formula; system; theory; remark; decadic logarithm of the reverse reaction rate constant, k in s⁻¹, at 250 °C
clean tungsten (110) surface; "reaction HfCl4 → HfCl3* + Cl* at a full inhibitor layer of methanethiol (bound by MeSH → CH3S* + ½ H2; 8.1 per nm²), less one molecule per cell,, at a gas pressure of 10 Pa, in a 1.48 nm² simulation cell"; transition-state theory on optB88-vdW//r2SCAN+rVV10; "not checked against measurements; a higher saddle may lie on the way; a lower path may exist; a product has no bond to the surface, and might desorb; an unconfirmed saddle; other bonds change too; the inhibitors move aside, over an unknown barrier; the reference layer relaxed to a lower form; with estimated vibrations"; 12.3